Computed values

gaseous CoOF2, name: difluorooxocobalt
functional: r²SCAN-D4//ωB97X-D3(BJ)
remark: not checked against measurements; lacks the spin-orbit correction
ionization energy (adiabatic): 12.50 eV

BaAl2Ge2 (I4/mmm, no. 139), crystal structure from r2SCAN
functional: DFT-PBEsol
ρ₀λ product along a (constant mean free path approximation): 36.3 ×10⁻¹⁶ Ω m²
ρ₀λ product along c (constant mean free path approximation): 42.9 ×10⁻¹⁶ Ω m²
ρλ product (constant mean free path, from the direction-averaged conductivity): 38.3 ×10⁻¹⁶ Ω m²

low-density amorphous InGaZnO4 (4.75 g/cm³), Zn atom (bonded to 4 O; 3.40 Å from the defect) at an O vacancy holding one H (charge +1; as H on metal; the missing O was bonded to 2 In, 1 Ga and 1 Zn; nearest metals Ga at 2.0 Å, In at 2.0 Å, In at 2.5 Å, Zn at 2.8 Å and Zn at 3.5 Å)
functional: DFT-r2SCAN
remark: not checked against measurements; a learned potential made the glass; without the cell's charged background, about 0.2 eV higher per unit of positive charge; with the core hole its sign may differ
initial-state ΔBE(Zn 1s) vs. the Zn mean in the defect-free film: -0.06 eV
initial-state zinc 1s core-electron binding energy minus that of the same atom without the defect: 0.07 eV

single O atom inserted into amorphous W2N, one simulation box, energy maximum along the lowest-barrier percolating route, surrounded by W at 1.96, 2.03 and 2.05 Å, before zero-point correction
functional: RPBE on rescaled r²SCAN geometries
remark: not checked against measurements; a cell of the glass isn't fully settled; one hop may have a higher saddle; for H in metallic glasses such barriers are mostly above the measured ones; a learned potential made the glass
activation energy for permeation per atom relative to triplet O2 gas: -0.37 eV
Ea for diffusion: 1.96 eV

the aqueous equilibrium [Hg(H2O)6]²⁺ + C2H3O2⁻ ⇌ [Hg(C2H3O2)(H2O)3]⁺ + 3 H2O, ligand, in any protonation state: acetate
functional: PBE0-D3(BJ)/SMD//B3LYP-D4 with no outer waters
remark: the same calculation in ωB97M-V/SMD missed its lab check; the method's mean absolute error on like measurements is 8.8 log units
binding constant expressed as log10 K at 25 °C: 11.3

first transition state in the aqueous cleavage of the Ge-Si bond of Ge(OSiH3)(SiH3)2-SiH3 (a cluster model of SiGe under its native oxide) by OH⁻, 3 further explicit waters, etchant at 1 mol/L, associative path; at this point: Ge-O forms and H transfer
functional: B3LYP-D4/C-PCM
internuclear distance of the scissile Ge–Si bond to the leaving group: 2.391 Å
imaginary frequency magnitude: 325 cm-1
Ge···O distance for the bond being formed: 2.644 Å
forming bond–leaving group bond angle: 77 degrees

the Σ3 (111)[1-10] symmetric tilt grain boundary in rock-salt TaC
functional: PBEsol + spin-orbit coupling + Landauer transport
remark: the same calculation in r2SCAN missed its lab check on pure metals' clean boundaries
specific resistance (resistance × area): 0.774 fΩ m²
average electron reflection coefficient: 46.8 %
areal Landauer conductance: 0.6040 ×10¹⁵ S/m²

Mo(NH)I3* dissociation to Mo(NH)I2* and I* on the Mo/N termination of β-Mo2N(001)
functional: r²SCAN+rVV10//rev-vdW-DF2
remark: this method puts whole depositions too far uphill; the program warned about an electronic state
reaction energy with each species adsorbed separately: -0.71 eV

the gas-phase ion-pair formation e⁻ + Si5H12 → Si(SiH3)3⁻ + SiH3⁺ + e⁻
functional: CCSD(T)//ωB97X-D3(BJ)
remark: not checked against measurements
reaction threshold energy from thermochemistry at 0 K: 8.76 eV

α-aluminum(III) oxide, Ta atom occupying an Al lattice site (Ta_Al), q = +2, defect density 1×10²⁰ cm⁻³, without phonon-carrier scattering
functional: r²SCAN + T-matrix and Boltzmann transport
remark: this method missed its lab check on dopants that give free carriers; the defect's scattering is probably a little low
⟨τph-def⁻¹⟩ at 2 THz: 5.4 ns⁻¹
⟨τph-def⁻¹⟩ at 3 THz: 150 ns⁻¹
⟨τph-def⁻¹⟩ at 4 THz: 430 ns⁻¹
⟨τph-def⁻¹⟩ at 6 THz: 110 ns⁻¹
⟨τph-def⁻¹⟩ at 8 THz: 140 ns⁻¹
⟨τph-def⁻¹⟩ at 12 THz: 180 ns⁻¹

3R-stacked bilayer MoSe2 (AbA BcB), P⊥ = 2 GPa, sites bottom → top, anions uppercase
functional: HSE06 on r²SCAN+rVV10 geometries
remark: not checked against measurements
VB edge position at Γ relative to E_vac on the upper side: -5.441 eV
layer 1 contribution to the VBM (layers counted from the bottom): 47 %
layer 2 contribution to the VBM (layers counted from the bottom): 53 %
conduction band minimum at K relative to the top vacuum level: -3.904 eV
fraction of the CBM probability density in layer 1 from the bottom: 100 %
fraction of the CBM probability density in layer 2 from the bottom: 0.00 %

TS geometry for migration of atomic hydrogen into the RhAl(110) surface terminated by both Al and Rh, the most weakly bound atom of an adsorbed layer of 10.6 H atoms/nm² (8 per cell), with the others left on the surface, between its most stable site up to 2.15 Å deep and that 2.15 to 4.3 Å deep
functional: rev-vdW-DF2
lower frequency of the two H modes orthogonal to the reaction coordinate in a rigid host: 1422 cm-1
larger of the two hydrogen normal-mode frequencies transverse to the reaction path with the host immobilized: 1474 cm-1